Computed values

When RuPd2NiGe4 (space group Pm) is calculated with PBE, the cell volume per atom is 15.7 Å³ per atom.
When aluminium niobate (space group Pbcn) (-1.2% biaxial strain parallel to (001)) is calculated with PBEsol (remark: without LO-TO splitting), the top zone-centre optical mode is 855 1/cm.